First-principles data

Task: estimate the rev-vdW-DF2//r2SCAN+rVV10 result for MeCHO adsorbed on amorphous Si3N4 with 4.3 NH2 and 4.3 NH per nm² (coverage 0.86 per nm², reacted: its O on 1 Si, 1 of its C on 1 N, inserted into a surface bond, and in the surface 1 Si-N bond opened) (remark: not checked against measurements; one small patch, and a learned potential made the glass; the surface is metastable, as it has a lower form; other products may be lower).
Answer: ΔE<sub>ads</sub>, reactive, from the gas phase (exothermic < 0) -1.45 eV

Q: What does DFT-r2SCAN give for an O atom (bonded to 1 Ga and 2 Zn; 2.47 Å from the defect) at an O vacancy (charge 0; the missing O was bonded to 1 In, 2 Ga and 1 Zn; nearest metals Ga at 1.6 Å, In at 1.7 Å, Ga at 2.1 Å, Zn at 2.5 Å and Zn at 3.6 Å) in amorphous In-Ga-Zn-O (In:Ga:Zn = 1:2:1) (remark: not checked against measurements; a learned potential made the glass; with the core hole its sign may differ)?
A: The initial-state O 1s binding energy relative to the average for oxygen in the defect-free film is -0.30 eV and the initial-state O 1s core-level shift (CLS) from the same atom's binding energy in the pristine structure is 0.07 eV.

Q: What does PBE0-D3(BJ)//ωB97X-D3(BJ) give for the gas-phase dissociative ionization e⁻ + HfCl(NMe2)2 → HfCl(NMe2)⁺ + NMe2 + 2 e⁻ (remark: not checked against measurements)?
A: The thermochemical reaction threshold ΔE(0 K) is 10.30 eV.

Q: What does RPBE//rev-vdW-DF2 give for Br atom transfer from adsorbed MoO<sub>2</sub>Br<sub>2</sub> to the Si-terminated Mo<sub>3</sub>Si(110) surface, leaving MoO<sub>2</sub>Br* (remark: this method puts whole depositions too far uphill)?
A: The reaction energy E<sub>rxn</sub>, non-interacting separate adsorbates is -0.27 eV.

Q: What does rev-vdW-DF2 give for Sn(NMe2)4 adsorbed on Mo(110), with half a layer of O in threefold hollows (2×1) (not dissociated, surface concentration 0.89E14 cm-2)?
A: The min. d(N–Mo), adsorbate N to surface Mo is 2.32 angstrom.

Task: estimate the r2SCAN on r2SCAN+rVV10 geometries result for a surface O atom (bonded to Si, and to Mo of the adsorbate; 0.2 Å below the adsorbate-free surface's top heavy atom) beside reacted MoOCl4 (inserted into a surface Si-O bond) on dehydrated a-SiO<sub>2</sub> surface carrying free OH groups (1.4 per nm²) alongside strained, exposed Si atoms (adsorbate coverage of 0.69 per nm²) (remark: one small patch, and a learned potential made the glass; the surface is metastable, as it has a lower form; other products may be lower).
Answer: ground-state QTAIM charge of O -1.23 e and QTAIM charge of O in the presence of the core hole, including the hole's charge -0.81 e

Task: estimate the optB88-vdW//rev-vdW-DF2 result for MoN on Mo/N-terminated β-Mo<sub>2</sub>N(001) (remark: the same calculation in rev-vdW-DF2 missed its lab check).
Answer: ΔE<sub>f</sub> (vs. Mo(s), NH<sub>3</sub>(g), H<sub>2</sub>(g)) 1.19 eV

Task: estimate the DD-PBE0 on HSE06 geometries result for Si on Ga's site next to interstitial O in β-Ga2O3 in C2/m (charge 0, spin 1/2, on the Ga site with 4 O at a mean 1.84 Å, about C1 symmetry, nucleus: Ga with 6 O at 1.92 to 2.09 Å, 3.38 Å from the atom with the most spin) (remark: this charge is never the stable one).
Answer: ⁶⁹Ga nuclear quadrupole coupling eQV_zz/h -12.9 MHz and ∫(ρ↑ − ρ↓) dV over the atom's Voronoi cell -0.001 electrons